Simulation summary

DFT-r2SCAN predicts that an O atom (of a hydroxyl; neighbours In at 2.17 Å (which has 6 O), In at 2.17 Å (6 O); H at 0.973 Å; 0.97 Å from the defect) at interstitial H (charge +1; as a hydroxyl; nearest metals In at 2.4 Å, In at 2.6 Å, Ga at 2.9 Å, Ga at 3.0 Å and Zn at 3.2 Å) in InGaZnO₄ (amorphous, low density, 5.24 g/cm³) (remark: not checked against measurements; a learned potential made the glass; without the cell's charged background, about 0.2 eV higher per unit of positive charge; with the core hole its sign may differ) has an initial-state O 1s core-level binding energy shift relative to the O average in the defect-free film of 0.88 eV and an initial-state O 1s core-level shift (CLS) from the same atom's binding energy in the pristine structure of 1.29 eV.